DFT results

formula  space group  theory  mass that the first step gives off as O2 [%]
ordered Rb0.5K0.5O  P-62m  r²SCAN  5.1
KBa2OsO6  P21/c  r²SCAN  1.3
pyrite-type PtO2  -  r²SCAN  4.7
LiNbO3-type PbZnO3  -  r²SCAN  3.3
Rb3MnO4  P21/m  a search for the first decomposition (r2SCAN+U), in part estimated by learned potentials  4.3
CsRbCrO4  C2/m  r²SCAN  2.1